hexagonal C40 TiSi$_{2}$, (0001) surface plane, t$_{film}$ = 10.9 Å | r2SCAN | ⟨d$_{NN}$⟩: 2.550 Å | vertical distance between the film's topmost and bottommost nuclei: 8.799 Å | minimum atomic pair distance r$_{min}$: 2.533 Å
Pu$_{2}$Rh$_{2}$In (space group P4/mbm, no. 127), (100) surface plane, t$_{film}$ = 11.1 Å | PBEsol | ⟨d$_{NN}$⟩: 2.740 Å | vertical distance between the film's topmost and bottommost nuclei: 9.740 Å | minimum atomic pair distance r$_{min}$: 2.718 Å